Computed values

Hf2 La1 Na1 O6 (No. 121), -1% biaxial strain in the (110) plane; PBE (remark: doubtful); average electron effective mass: 1.26 m0
forsterite (dimagnesium silicate), -0.75% uniaxial strain along [100]; PBE; average electron effective mass: 0.41 m0
In2BN3 (P3m1); r²SCAN; average electron effective mass: 0.10 m0
Ba1 Hf2 O6 Sr1 (No. 123), +1% uniaxial strain along [110]; RPBE; average electron effective mass: 0.50 m0